Q: What does PET-OMat-S (machine-learned potential) give for In3NP2 (space group Imm2, No. 44)?
A: The formation energy is -0.1 eV per atom.

Q: What does GGA-PBE give for GaN3Sc2 (space group I4/mmm, No. 139) (remark: doubtful: it includes the strain energy of another functional's geometry)?
A: The formation energy is -1.2 eV per atom.